Simulation summary

| formula | symmetry | system | theory | remark | result |
|---|---|---|---|---|---|
| bare CoSi2(111), ending in a Si-Co-Si trilayer | - | ordered monolayer of the thiol C8H18S (R-SH → RS* + ½ H2, R = octyl), 4.1 molecules per nm², 2 per cell | BEEF-vdW on rev-vdW-DF2 geometries | not checked against measurements | energy change per molecule on reaction of the gas with the uncoated surface (negative if energy is released) -1.53 eV; bare-surface work function Φ_0 5.37 eV |
| reaction [CoCl2]2(g) + 8 SiHCl3(g) → Co2Si(s) + 7 SiCl4(g) + 4 H2(g) | - | - | optB88-vdW//rev-vdW-DF2 | this method missed its lab check, putting depositions too far uphill | reaction energy (electronic) -5.21 eV; ΔG_rxn (200 °C, each gas at 1 bar) -5.34 eV; ΔG_rxn (300 °C, each gas at 1 bar) -5.33 eV; ΔG_rxn (400 °C, each gas at 1 bar) -5.33 eV |
| the gas-phase protolysis Ru(acac)2(CO)2 + H2O2 → Ru(acac)(OOH)(CO)2 + Hacac | - | Hacac: acetylacetone (enol), acac: acetylacetonate | transition-state theory with Eckart tunneling on PBE0-D3(BJ)//ωB97X-D3(BJ) | the same calculation in ωB97M-V missed its lab check on rates; part of the path wasn't followed, so the barrier may be higher | log10 k_HPL at 100 °C (k in cm³/molecule/s) -19.5; log10 k_HPL at 200 °C (k in cm³/molecule/s) -17.4; log10 k_HPL at 300 °C (k in cm³/molecule/s) -16.7; log10 k_HPL at 400 °C (k in cm³/molecule/s) -16.3 |
| NiSi | Pnma | vacancy-assisted rhodium migration, Rh_Si + V_Si start, lowest-energy pair with Rh on the Ni site, axes b < a < c | r2SCAN meta-GGA | this method missed its lab check; may not be converged with the cell's size; an upper bound | Q at fixed vacancy concentration 0.76 eV |
| non-crystalline In-Ga oxide of metal composition In:Ga = 1:2 | - | O atom (bonded to 2 In and 1 Ga; 3.66 Å from the defect) at an O vacancy with one H 3.6 Å away (charge -1; as H on metal; the missing O was bonded to 1 In and 2 Ga; the metals nearest to the vacant site are In at 1.5 Å, Ga at 1.7 Å, In at 2.5 Å, Ga at 3.0 Å and Ga at 3.3 Å) | r2SCAN meta-GGA | such values missed their lab check; a learned potential made the glass; metals trap two of the electrons, and in HSE06 such forms are almost never as stable as charge +1 | NQCC C_Q for ¹⁷O 4.99 MHz; quadrupolar asymmetry parameter η_Q 0.59 |
| reaction Ru(cymene)(chd)* → Ru(cymene)* + chd* on Ru(0001) precovered with 5.7 NH per nm² | - | 1.59 nm² cell, chd: 1,3-cyclohexadiene, cymene: p-cymene | rev-vdW-DF2 | this method missed its lab check on clean surfaces' barriers; the barrier may be too high, as the path starts above the reactants' lowest state | activation energy from the adsorbed reactant 2.42 eV; transition-state energy referenced to the vapour-phase reactant 1.31 eV |
| HfO₂:(Y,Nb) in the polar Pca2₁ phase, on 6.25% and 6.25% of cation sites respectively | - | (001) layer, 0% biaxial strain, one quasi-random Hf₂₈Y₂Nb₂O₆₄ structure, lowest polarization-inversion path found with no constraint on the path, 32 formula units | r2SCAN meta-GGA | not checked against measurements | ferroelectric switching energy barrier 40.7 meV per formula unit |
| zinc-blende GaP | F-43m | Ce on Ga's site, with the pure elements as reservoirs | r²SCAN with HSE06 band edges | not checked against measurements | formation energy with the Fermi level at midgap 0.58 eV; most stable charge state with the Fermi level at midgap 0.00 e |
| second intermediate in the aqueous cleavage of the Si-N bond of Si(NHSiH3)2(OH)-NHSiH3 (a cluster model of silicon nitride) by F⁻ with NH4⁺ | - | 3 further explicit waters, etchant at 1 mol/L, its parts already together, associative path; at this point: adduct | ωB97M-V/SMD//B3LYP-D4 | - | WBI of the Si–N bond to the leaving group 0.41; IAO net charge q(Si) of the central atom 1.78 e; leaving N atom charge (IAO) -0.95 e; WBI of the newly formed Si–F bond 0.45 |
| hydroxylated monoclinic ZrO₂(001) with a bridging OH coverage of 7.5 per nm², in which 1.9 OH per nm² have been replaced by F | - | 1.07 nm² surface cell | HSE06//r²SCAN+rVV10 | - | ΔE_vac vs. the unmodified surface (referenced to the potential deep in the slab) 0.31 eV |
| SiHF2 adsorbed on Rh(100) | - | - | rev-vdW-DF2 | - | shortest Si-Rh distance (adsorbate Si, surface Rh) 2.30 Å; d(F–Si) in the adsorbate 1.63 Å; d(Si–H) in the adsorbate 1.49 Å |
| amorphous Ga-Zn oxide (Ga:Zn = 5:1) | - | O atom (bonded to 3 Ga at 1.83 to 1.90 Å), defect-free, quenched sample 4 | r2SCAN meta-GGA | such values missed their lab check; a learned potential made the glass | NQCC C_Q for ¹⁷O 5.57 MHz; quadrupolar asymmetry parameter η_Q 0.46 |
| SiO₂/Si(001) stack | - | Si atom (bonded to 3 O at 1.63 to 1.65 Å and 1 B at 2.02 Å; bonded to the added B; 0.3 Å into the Si from the interface) at a Si dangling bond (backed by three Si, a model of the Pb1 centre) with B in place of the Si (charge -1; spin moment 1 μB; 1.0 Å into the Si from the interface) in a stack | r²SCAN ΔSCF on HSE06 geometries | atoms' shifts narrowly missed their lab check; one small model of the interface; the mean of any spin-split line; the frozen core made Si's shifts 12% too large in test molecules | ΔBE(Si 2p) vs. the interior mean of defect-free Si 1.45 eV |
| reaction H2* → 2 H* on Ni-terminated δ-Ni2Si(100) (axes b < a < c) precovered with 5.7 SiCl per nm² | - | surface cell area 1.05 nm² | rev-vdW-DF2 | this method missed its lab check on clean surfaces' barriers | activation energy from the adsorbed reactant 0.19 eV; E_a of the reverse step, with the products adsorbed apart as the reference 0.34 eV; transition-state energy referenced to the vapour-phase reactant -0.15 eV; ΔE_a,app (covered − clean), with gas-phase reference states -0.01 eV |
| gas-phase dissociative ionization e⁻ + CoCp(CO)(OH2) → CoCp(CO) + H2O⁺ + 2 e⁻ | - | - | PBE0-D3(BJ)//ωB97X-D3(BJ) | not checked against measurements; a ground state's spin is unsure | thermochemical onset at 0 K 12.68 eV |
| NiCl2(10-14) with one added NiCl2 unit | - | reaction Ni* + NMe3(g) → Ni(NMe3)* at the added Ni atom (originally bonded to 4 Cl), 1.44 nm² cell | RPBE//r²SCAN+rVV10 | not checked against measurements; its electronic state is in doubt | reaction energy ΔE for taking up the ligand -0.89 eV |
| rocksalt MgO | - | nickel substitutional on magnesium (Ni_Mg), charge -1, spin 1/2, about D2h symmetry, nucleus: Mg with 6 O at 1.99 to 2.12 Å, 4.23 Å from the atom with the most spin, mean of 2 alike | DD-PBE0 on HSE06 geometries | the isotropic part lacks core polarization | A_iso(²⁵Mg) -0.47 MHz; anisotropic ²⁵Mg hyperfine coupling constant b (A∥ = a + 2b) -0.10 MHz |
| tantalum-doped In₂O₃ (Ia-3) containing 4.8×10²⁰ cm⁻³ of substitutional Ta_In (1.56% of that sublattice) | - | r2SCAN cell dimensions of the dopant-free crystal, periodic neutral dopants on 6-coordinate sites with O ligands, local point group 2, spin-orbit effects excluded | LAK on r²SCAN geometries | not checked against measurements; another form is close in energy, and other methods may prefer it | E_F − E_CBM 1.152 eV |
| wurtzite ZnO | - | copper–gallium defect pair (Cu_Zn–Ga_Zn), charge +1, spin 1/2, about C1 symmetry, nucleus: Ga with 4 O at 1.84 to 1.87 Å, part of the defect, 3.37 Å from the atom with the most spin | PBEsol on HSE06 geometries | - | ⁶⁹Ga quadrupolar coupling constant C_Q -7.43 MHz; net unpaired spin inside the atomic Voronoi polyhedron 0.000 electrons |
| the reaction Si2H6* → 2 SiH3* on Co/Si-terminated CoSi(100) precovered with 3.2 Me-amd per nm² | - | 1.56 nm² cell, Me-amd: N,N'-dimethylacetamidinate | RPBE//rev-vdW-DF2 | not checked against measurements; it may split as it lands; the layer has a lower arrangement that the search missed | reaction energy at infinite separation of the adsorbed species -0.76 eV |
| zincblende ZnS | F-43m | sodium–sodium defect pair (Na_Zn–Na_Zn), charge 0, atom: Na with 4 S at 2.60 to 2.73 Å, part of the defect | PBEsol ΔSCF on r²SCAN geometries | such values missed their lab check, which had only other elements | Na 1s core-level shift with respect to Na_Zn in the -1 charge state 1.34 eV |
| tausonite (SrTiO₃) | - | rhenium substitutional on strontium (Re_Sr) | DD-RSH-CAM | spin-orbit coupling matters here, and is left out; less sure for a partly filled d or f shell; an unsure finite-size correction | (4+/5+) thermodynamic transition level above the valence band edge 1.74 eV; (4+/5+) thermodynamic transition level below the conduction band edge 2.53 eV |
| excess Ga atom in non-crystalline Pd₈₀Si₂₀ | - | initially placed in the largest voids and relaxed, averaged over sites | r2SCAN meta-GGA | a learned potential made the glass | Bader partial charge of gallium at the transition state of the lowest-activation-energy hop 0.69 e; Bader volume of Ga at the saddle point of the lowest-barrier hop 11.2 Å^3; magnetic moment of Ga at the easiest hop's saddle 0 μ_B; shortest interatomic distance to Ga at the saddle point of the minimum-barrier jump 2.39 Å |
| Ta(CH₃O)₃ adsorbed on O-precovered (10.8 nm⁻²) Al-terminated Al₃Ta(110) | - | surface cell area 1.4 nm² | RPBE//rev-vdW-DF2 | the same calculation in rev-vdW-DF2 missed its lab check on clean surfaces; the surface itself rearranges; the layer rearranges into a lower form than its reference | formation energy ΔE_f with respect to solid tantalum and gaseous CH₄, H₂O and H₂ 0.49 eV; ΔΔE_ads vs. clean surface (positive = weaker binding) -1.15 eV |
| amorphous In-Ga-Zn-O (In:Ga:Zn = 1:1:4) | - | In atom (neighbours O at 2.10, 2.11, 2.12, 2.18 and 2.19 Å; nearest metal Zn at 3.03 Å; 5.19 Å from the defect) at an O vacancy with one H 2.5 Å away (charge 0; as H on metal; the missing O was bonded to 1 In, 1 Ga and 2 Zn; the metals nearest to the vacant site are Ga at 1.8 Å, Zn at 2.1 Å, In at 2.4 Å, Zn at 2.5 Å and Ga at 3.3 Å) | r2SCAN meta-GGA | a learned potential made the glass; this form is never the stable one in HSE06 | spin-up minus spin-down s-electron count in the atomic PAW sphere 0.001 electrons; p contribution to the atom's net spin in its projector augmented-wave (PAW) sphere 0.001 electrons; l = 2 spin population in the atom's PAW augmentation sphere 0.001 electrons |
| 4H-SiC | P6₃mc | gallium–sulfur defect pair (Ga_Si–S_C), 4H, q = +1, Cs symmetry | HSE06 at r²SCAN's lattice | - | mean separation of the defect's sulfur atom from 3 neighbouring silicon atoms 2.155 Å |
| second transition state (TS2) in the mechanism by which HF cleaves the W–O bond of WO₂(OH)-OWO₂OH (a cluster representing WO₃) in water | - | 1 further explicit water, etchant at 1 mol/L, a path on which the metal first binds the new group; at this point: W-O breaks | ωB97M-V/SMD//B3LYP-D4 | the vibrations don't confirm a saddle | WBI of the W–O bond to the leaving group 0.04; IAO net charge q(W) of the central atom 2.14 e; leaving O atom charge (IAO) -0.74 e |
| wurtzite-type AlN with zinc substituted on 8.33% and titanium on 8.33% of the cation sites | - | (0001) layer, 0% biaxial strain, one quasi-random Al₄₀Zn₄Ti₄N₄₈ structure, lowest polarization-inversion path found with no constraint on the path, 48 formula units | GGA-PBEsol | not checked against measurements | ferroelectric switching energy barrier 79.2 meV per formula unit |
| interstitial In near the interface of amorphous HfO2 on amorphous In3GaZn2O8 | - | 1.0 Å into the amorphous HfO2 from interface 1, bonded to 4 O at charge +3, bonded to 1 In + 3 O at charge +1 | HSE06 hybrid DFT | one site in one model; shallow levels aren't counted; includes a wider rearrangement of the stack | lowest-formation-energy charge state with the Fermi level at the valence band edge of amorphous In₃GaZn₂O₈ 3 e; equilibrium defect charge in the n-type limit, E_F = E_C of amorphous In₃GaZn₂O₈ 1 e |
| α-cristobalite SiO₂(101) surface with 4.9 single silanol groups per nm² | - | band of the Si-O stretch of O bonded to Hf and Si (mixed with the Hf-O stretch of O bonded to Hf and Si; one mode per cell) at the reacting site before the step O-HfCl3* + H2Se → O-HfCl2(SeH)* + HCl (earlier: HfCl4 binds at O-H and loses Cl as HCl), cell area 1.6 nm² | rev-vdW-DF2 | - | mean internuclear distance r of the bonds taking part in the stretch 1.631 Å |
| the aqueous oxidation of the Al-As bond of Al(OH)2(H2O)-AsH2 (a cluster model of AlAs) by Br2 | - | 3 further explicit waters, etchant at 1 mol/L, multistep oxidation | r²SCAN-D4/SMD//B3LYP-D4 | this method missed its lab check; no saddle was found, so a constrained structure stands in for it; in ωB97M-V/SMD it lies below a neighboring minimum, so is no barrier from that side; includes the metal's uptake of water; the metal may hold too few waters | ΔG(TS1) relative to the separated reactants, As-Br bond forming and Br-Br bond breaking, 25 °C 0.4 kJ mol⁻¹; Gibbs free energy of TS2 (As–O bond formation) relative to the separated reactants at 25 °C -206.3 kJ mol⁻¹ |
| *Al(CH₃)₃Cl + *NiCl → *Al(CH₃)₂Cl + *Ni(CH₃)Cl on Al-terminated NiAl(100) | - | - | optB88-vdW//rev-vdW-DF2 | this method puts whole depositions too far uphill; a bond is so stretched that an adsorbate may be little more than its pieces | reaction energy at infinite separation of the adsorbed species -0.64 eV |